{"compound": "OH-terminated amorphous SiO2 (4.1 OH nm⁻²)", "system": "band of the antisymmetric deformation of CH3 bonded to N (mixed with the antisymmetric deformation of CH3 bonded to C; 5 modes per cell) at the reacting site before the step O-H* + O-Hf(NEtMe)3* → (O)2Hf(NEtMe)2* + HNEtMe (earlier: Hf(NEtMe)4 binds at O-H and loses NEtMe as HNEtMe), 1.5 nm² per periodic cell", "method": "rev-vdW-DF2", "remark": "such values missed their lab check in r2SCAN+rVV10; one small patch, and a learned potential made the glass", "intensity-weighted mean harmonic frequency [1/cm]": 1451}
{"compound": "HfO2(-111) (monoclinic, hydroxylated, terminal OH 2.3/nm², bridging OH 2.3/nm²)", "system": "band of the rock of CH3 bonded to O (6 modes per cell) at the reacting site after the step O-H* + Hf(OMe)4 → O-Hf(OMe)3* + MeOH, 1.3 nm² per periodic cell", "method": "rev-vdW-DF2", "remark": "such values missed their lab check in r2SCAN+rVV10; the product may have lower forms", "intensity-weighted mean harmonic frequency [1/cm]": 1159}
{"compound": "β-Si3N4(0001) (NH2: 6.0 nm⁻², NH: 6.0 nm⁻²)", "system": "band of the symmetric N-H stretch of weakly hydrogen-bonded NH2 bonded to Si (7 modes per cell) at the reacting site before the step N-H* + MoCl5 → N-MoCl4* + HCl, 1.5 nm² per periodic cell", "method": "rev-vdW-DF2", "remark": "such values missed their lab check in r2SCAN+rVV10", "intensity-weighted mean harmonic frequency [1/cm]": 3392}
{"compound": "Si(100)-(2×1), with one H on each dimer atom", "system": "band of the umbrella of CH3 bonded to Al (2 modes per cell) at the reacting site after the step Si-H* + AlMe3 → Si-AlMe2* + CH4, 1.2 nm² cell", "method": "r²SCAN+rVV10", "remark": "the product may have lower forms", "intensity-weighted mean harmonic frequency [1/cm]": 1200, "ω_harm (D in place of H) [1/cm]": 943}
{"compound": "Ge(100)-(2×1), with one H on each dimer atom", "system": "band of the C-H stretch of CH3 bonded to N (the lower in wavenumber of 2 such; 2 modes per cell) at the reacting site after the step Ge-H* + SiMe3(NMe2) → Ge-NMe2* + SiHMe3, 1.3 nm² cell", "method": "r²SCAN+rVV10", "remark": "the product may have lower forms", "intensity-weighted mean harmonic frequency [1/cm]": 2908, "anharmonic wavenumber estimated from a Morse potential [1/cm]": 2777, "ω_harm (D in place of H) [1/cm]": 2098}
{"compound": "gaseous RhHF2⁺", "system": "quartet, cation of: difluorohydridorhodium", "method": "ωB97X-D3(BJ)", "ω_harm (mode 1 of 6, numbered by increasing wavenumber) [1/cm]": 121, "ω_harm (mode 2 of 6, numbered by increasing wavenumber) [1/cm]": 169, "ω_harm (mode 3 of 6, numbered by increasing wavenumber) [1/cm]": 716, "ω_harm (mode 4 of 6, numbered by increasing wavenumber) [1/cm]": 732, "ω_harm (mode 5 of 6, numbered by increasing wavenumber) [1/cm]": 817, "ω_harm (mode 6 of 6, numbered by increasing wavenumber) [1/cm]": 2206}
{"compound": "InP", "system": "H-Be pair (H_{i}–Be_{In}), charge 0, C3v symmetry, local vibrational mode: the highest of 7 found about its light atoms, mainly a stretch of P-H", "method": "r2SCAN meta-GGA", "remark": "further local modes may be missing", "mode frequency (harmonic) [1/cm]": 2328, "ω_harm (64-site cell, 1 k-point) [1/cm]": 2345, "harmonic frequency with the defect's H replaced by D [1/cm]": 1672}
{"compound": "4H-SiC", "system": "C-B pair (C_{i}–B_{Si}), 4H polytype, charge -1, Cs symmetry, local vibrational mode: the highest of 3, shared by the defect's B and C", "method": "HSE06 at r²SCAN's lattice", "mode frequency (harmonic) [1/cm]": 1322}
{"compound": "GaN", "system": "H-Si pair (H_{i}–Si_{Ga}), charge 0, Cs symmetry, local vibrational mode: the 2nd highest of 11", "method": "RPBE at r²SCAN's lattice", "mode frequency (harmonic) [1/cm]": 1433}
{"compound": "hydroxylated α-Al2O3(0001), with 15.3 bridging OH per nm²", "system": "band of the bend of CH bonded to two C and Hf (the 2nd highest in wavenumber of 8 such; one mode per cell) at the reacting site after the step O-H* + Hf(MeCp)2Me(OMe) → O-Hf(MeCp)2(OMe)* + CH4, 1.4 nm² cell", "method": "rev-vdW-DF2", "remark": "such values missed their lab check in r2SCAN+rVV10; the product may have lower forms", "harmonic normal-mode frequency [1/cm]": 1224}
{"compound": "rutile SnO2", "system": "H-vacancy pair (H_{i}–V_{Sn}), charge -3, C1 but nearly Cs symmetry, local vibrational mode: the 2nd highest of 3 found about its light atoms, a bend or wag of H across its bond to O", "method": "RPBE at r²SCAN's lattice", "remark": "further local modes may be missing", "mode frequency (harmonic) [1/cm]": 1060}
{"compound": "H/Si0.5Ge0.5(100)-(2×1) with two H per dimer (one on each atom)", "system": "band of the bend of SiH bonded to three Ge (2 modes per cell) at the reacting site after the step Si-H* + Hf(NMe2)4 → Si-Hf(NMe2)3* + HNMe2, 1.2 nm² per periodic cell", "method": "DFT (PBEsol)", "remark": "one random arrangement of the alloy; the product may have lower forms", "intensity-weighted mean harmonic frequency [1/cm]": 574}